DFT results

## β-gallium oxide in C2/m, interstitial C atom (Cᵢ), net spin 1 μB at charge +1 and 0 μB at charge 0, in a metastable form at charge +1
DFT (r2SCAN) results
remark: one charge is never the lowest (negative U); the host also self-traps holes; such values missed their lab check
emission width at 0 K (hole capture at charge 0): 0.53 eV

## monoclinic HZO (HfZrO₄) in Pc, vacancy on the O sublattice (V_O), on the O site with 2 Hf + 2 Zr neighbours at a mean 2.19 Å, net spin 0 μB at charge 0 and 1 μB at charge -1, in a metastable form at charge 0
DD-r2SCAN results
remark: the host also self-traps holes; such values missed their lab check
emission width at 0 K (hole capture at charge -1): 0.50 eV

## 4H-SiC in P63mc, interstitial Mo, net spin 2 μB at charge +2 and 1 μB at charge +1
DFT (r2SCAN) results
remark: the spin is unsure; such values missed their lab check
emission width at 0 K (electron capture at charge +2): 0.36 eV

## monoclinic HfO2 in P21/c, Os on Hf's site, net spin 0 μB at charge -2 and 1 μB at charge -3
hybrid DFT (HSE06) results
remark: a lower electronic state was found; one charge is never the lowest (negative U); one vibration describes it poorly; the host also self-traps holes; such values missed their lab check
emission width at 0 K (hole capture at charge -3): 0.39 eV

## β-silicon nitride, interstitial Ir atom (Irᵢ), net spin 1 μB at charge -2 and 0 μB at charge -3, in a metastable form at charge -3
hybrid DFT (HSE06) results
remark: one charge is never the lowest (negative U); such values missed their lab check
emission width at 0 K (hole capture at charge -3): 0.55 eV

## alpha-quartz silica in P3₂21, Mg replacing Si (Mg_Si), net spin 1 μB at charge +1 and 0 μB at charge 0
HISS results
remark: it has rearranged away from the named sites; the same atoms are lower as another defect; such values missed their lab check
emission width at 0 K (electron capture at charge +1): 0.68 eV

## cubic carbon (C) in Fd-3m, substitutional Cu impurity (Cu_C), net spin 2 μB at charge +1 and 3 μB at charge 0
DFT (r2SCAN) results
remark: the spin is unsure; such values missed their lab check
emission width at 0 K (electron capture at charge +1): 0.19 eV

## silicon (Si), substitutional Y impurity (Y_Si), net spin 1 μB at charge 0 and 0 μB at charge -1
DD-r2SCAN results
remark: such values missed their lab check
emission width at 0 K (electron capture at charge 0): 0.09 eV
emission width at 0 K (hole capture at charge -1): 0.07 eV

## zinc-blende SiGe in F-43m, interstitial Ge, an ordered alloy, net spin 0 μB at charge +2 and 1 μB at charge +1
DFT (r2SCAN) results
remark: one charge is never the lowest (negative U); such values missed their lab check
emission width at 0 K (hole capture at charge +1): 0.09 eV

## wurtzite GaN in P63mc, Sc on Ga's site next to a vacancy of N, net spin 0 μB at charge +3 and 1 μB at charge +2, in a metastable form at charge +3
DD-r2SCAN results
remark: the pair isn't bound at some charges; such values missed their lab check
emission width at 0 K (electron capture at charge +3): 0.38 eV

## monoclinic zirconia in P2₁/c, Mo replacing Zr (Mo_Zr), net spin 0 μB at charge +2 and 1 μB at charge +1
HISS results
remark: the host also self-traps holes; such values missed their lab check
emission width at 0 K (hole capture at charge +1): 0.55 eV